crystal; symmetry; case; functional; calculated smallest valence-to-conduction band gap at the same k-point [eV]; measured
hexagonal Ge2Sb2Te5; P-3m1; -1.6% (0001) biaxial strain; LDA; 0.416; unstrained Ge2Sb2Te5 (hexagonal, P-3m1): optical gap = 0.5 eV